Calculated properties

intermetallic Na2Pd3 (Immm) by hybrid DFT (HSE06) → density of states within about 0.2 eV of the Fermi level 0.347 states/eV per atom
AlGaBSb3 (Imm2) by DFT (PBEsol) → highest zone-centre vibration of the computed cell 497.7 cm⁻¹
rubidium potassium zinc oxide (RbKZnO2) (I4mm) by HISS → calculated band gap 4.08 eV
KLiBe2Sb2 (P-3m1) by DFT (PBEsol) (remark: doubtful) → static dielectric constant 13.6